Simulation summary

| compound | case | method | remark | transition level above valence band of monoclinic HfO2 (+1/0) [eV] |
|---|---|---|---|---|
| V_O + N near the interface of m-HfO₂(001) on amorphous SiO₂ | at a depth of 0.6 Å in amorphous SiO₂ from interface 1 | DFT-r2SCAN | one site in one model; a metastable level in HSE06; the defect moves or rebonds away from this site; includes a wider rearrangement of the stack; the same calculation in HSE06 missed its lab check | 2.34 |